compound & space group & method & remark & result \\
\hline
anti-rutile dititanium nitride & - & r2SCAN & - & elongation ratio of the Wulff shape 1.07; ECS flatness 1; largest {hkl} Wulff area fraction 40 %; mean specific surface energy of the Wulff polyhedron 2.50 J/m²; E$_{form}$ (5 nm NP) -1.216 eV atom⁻¹; Wulff shape sphericity Ψ 0.95 \\
Ta$_2$Al$_4$C$_5$ & R-3m & r2SCAN & - & elongation ratio of the Wulff shape 1; ECS flatness 1.43; largest {hkl} Wulff area fraction 62 %; mean specific surface energy of the Wulff polyhedron 1.458 J/m²; E$_{form}$ (5 nm NP) -0.198 eV atom⁻¹; Wulff shape sphericity Ψ 0.83 \\
Ba$_3$Cr$_2$O$_8$ (barium chromate(V)) & R-3m & r2SCAN & - & elongation ratio of the Wulff shape 1; ECS flatness 1.15; largest {hkl} Wulff area fraction 35 %; mean specific surface energy of the Wulff polyhedron 0.59 J/m²; E$_{form}$ (5 nm NP) -2.653 eV atom⁻¹; Wulff shape sphericity Ψ 0.95 \\
GaSi64 & P-43m & r2SCAN & with most of the surface rearranged & elongation ratio of the Wulff shape 1; ECS flatness 1; mean specific surface energy of the Wulff polyhedron 1.384 J/m²; E$_{form}$ (5 nm NP) 0.263 eV atom⁻¹; Wulff shape sphericity Ψ 0.97 \\
BaSc$_2$Te$_4$ & Pnma & r²SCAN+rVV10 & - & elongation ratio of the Wulff shape 1.13; ECS flatness 1; largest {hkl} Wulff area fraction 24 %; mean specific surface energy of the Wulff polyhedron 0.63 J/m²; E$_{form}$ (5 nm NP) -1.507 eV atom⁻¹; Wulff shape sphericity Ψ 0.948 \\
layered hexagonal MgMoN$_2$ & - & r²SCAN+rVV10 & - & elongation ratio of the Wulff shape 1; ECS flatness 1.03; largest {hkl} Wulff area fraction 36 %; mean specific surface energy of the Wulff polyhedron 3.01 J/m²; E$_{form}$ (5 nm NP) -0.904 eV atom⁻¹; Wulff shape sphericity Ψ 0.96 \\
SrNi$_5$As$_3$ & Cmcm & r2SCAN & - & elongation ratio of the Wulff shape 1.02; ECS flatness 1.01; largest {hkl} Wulff area fraction 21 %; mean specific surface energy of the Wulff polyhedron 1.194 J/m²; E$_{form}$ (5 nm NP) -0.411 eV atom⁻¹; Wulff shape sphericity Ψ 0.95 \\
MnCoAl$_5$ & P4/mmm & r2SCAN & - & elongation ratio of the Wulff shape 1; ECS flatness 1.11; largest {hkl} Wulff area fraction 41 %; mean specific surface energy of the Wulff polyhedron 1.454 J/m²; E$_{form}$ (5 nm NP) -0.109 eV atom⁻¹; Wulff shape sphericity Ψ 0.96 \\
BaSrCo2O6 & P-6m2 & r2SCAN & - & elongation ratio of the Wulff shape 1.72; ECS flatness 1; largest {hkl} Wulff area fraction 62 %; mean specific surface energy of the Wulff polyhedron 0.79 J/m²; E$_{form}$ (5 nm NP) -1.946 eV atom⁻¹; Wulff shape sphericity Ψ 0.89 \\
UZrC2 & R-3m & r2SCAN & - & elongation ratio of the Wulff shape 1.02; ECS flatness 1; largest {hkl} Wulff area fraction 100 %; mean specific surface energy of the Wulff polyhedron 1.477 J/m²; E$_{form}$ (5 nm NP) -0.436 eV atom⁻¹; Wulff shape sphericity Ψ 0.81 \\
TiWB & Cmcm & r2SCAN & - & elongation ratio of the Wulff shape 1.04; ECS flatness 1.02; largest {hkl} Wulff area fraction 32.7 %; mean specific surface energy of the Wulff polyhedron 3.28 J/m²; E$_{form}$ (5 nm NP) -0.293 eV atom⁻¹; Wulff shape sphericity Ψ 0.96 \\
Sc$_3$Si & P4$_2$/n & r2SCAN & - & elongation ratio of the Wulff shape 1.08; ECS flatness 1; largest {hkl} Wulff area fraction 22 %; mean specific surface energy of the Wulff polyhedron 1.384 J/m²; E$_{form}$ (5 nm NP) -0.272 eV atom⁻¹; Wulff shape sphericity Ψ 0.96 \\
Gd$_3$Pd$_5$ & Cmcm & r2SCAN & - & elongation ratio of the Wulff shape 1.04; ECS flatness 1.02; largest {hkl} Wulff area fraction 30 %; mean specific surface energy of the Wulff polyhedron 1.253 J/m²; E$_{form}$ (5 nm NP) -0.674 eV atom⁻¹; Wulff shape sphericity Ψ 0.96 \\
Sc$_{16}$O$_{15}$ & R-3m & r2SCAN & - & elongation ratio of the Wulff shape 1; ECS flatness 1; mean specific surface energy of the Wulff polyhedron 1.201 J/m²; E$_{form}$ (5 nm NP) -2.916 eV atom⁻¹; Wulff shape sphericity Ψ 0.94 \\
SnGe$_3$ & P-4m2 & r²SCAN+rVV10 & - & elongation ratio of the Wulff shape 1; ECS flatness 1.09; largest {hkl} Wulff area fraction 30 %; mean specific surface energy of the Wulff polyhedron 1.01 J/m²; E$_{form}$ (5 nm NP) 0.247 eV atom⁻¹; Wulff shape sphericity Ψ 0.97 \\
CaAlTaO$_5$ & C2/c & r2SCAN & - & elongation ratio of the Wulff shape 1.11; ECS flatness 1.14; largest {hkl} Wulff area fraction 39 %; mean specific surface energy of the Wulff polyhedron 1.218 J/m²; E$_{form}$ (5 nm NP) -3.192 eV atom⁻¹; Wulff shape sphericity Ψ 0.91 \\
Ti3SnO & Cmcm & r2SCAN & - & elongation ratio of the Wulff shape 1.17; ECS flatness 1.14; largest {hkl} Wulff area fraction 52 %; mean specific surface energy of the Wulff polyhedron 1.35 J/m²; E$_{form}$ (5 nm NP) -1.141 eV atom⁻¹; Wulff shape sphericity Ψ 0.90 \\
HfZr$_5$C$_5$ & C2/m & r2SCAN & - & elongation ratio of the Wulff shape 1.06; ECS flatness 1.07; largest {hkl} Wulff area fraction 35.9 %; mean specific surface energy of the Wulff polyhedron 1.76 J/m²; E$_{form}$ (5 nm NP) -0.706 eV atom⁻¹; Wulff shape sphericity Ψ 0.81 \\
FeNiPt2 & P4/mmm & r2SCAN & - & elongation ratio of the Wulff shape 1; ECS flatness 1.021; mean specific surface energy of the Wulff polyhedron 2.02 J/m²; E$_{form}$ (5 nm NP) -0.084 eV atom⁻¹; Wulff shape sphericity Ψ 0.92 \\
Sb16Te3 & R-3m & r²SCAN+D4 & - & elongation ratio of the Wulff shape 1; ECS flatness 2.29; largest {hkl} Wulff area fraction 50 %; mean specific surface energy of the Wulff polyhedron 0.31 J/m²; E$_{form}$ (5 nm NP) 0.062 eV atom⁻¹; Wulff shape sphericity Ψ 0.79 \\
CsGaP & Immm & r²SCAN+rVV10 & - & elongation ratio of the Wulff shape 1.14; ECS flatness 1.47; largest {hkl} Wulff area fraction 42 %; mean specific surface energy of the Wulff polyhedron 0.38 J/m²; E$_{form}$ (5 nm NP) -0.395 eV atom⁻¹; Wulff shape sphericity Ψ 0.895 \\
TiVB$_4$ & P6/mmm & r2SCAN & - & elongation ratio of the Wulff shape 1; ECS flatness 1.06; largest {hkl} Wulff area fraction 94 %; mean specific surface energy of the Wulff polyhedron 2.695 J/m²; E$_{form}$ (5 nm NP) -0.759 eV atom⁻¹; Wulff shape sphericity Ψ 0.90 \\
ZrIn$_3$ & I4/mmm & r2SCAN & - & elongation ratio of the Wulff shape 1; ECS flatness 1.053; mean specific surface energy of the Wulff polyhedron 0.87 J/m²; E$_{form}$ (5 nm NP) -0.174 eV atom⁻¹; Wulff shape sphericity Ψ 0.92 \\
Sc$_5$Ge$_3$ & P6$_3$/mcm & r²SCAN+rVV10 & - & elongation ratio of the Wulff shape 1; ECS flatness 1.203; largest {hkl} Wulff area fraction 27 %; mean specific surface energy of the Wulff polyhedron 1.68 J/m²; E$_{form}$ (5 nm NP) -0.681 eV atom⁻¹; Wulff shape sphericity Ψ 0.96 \\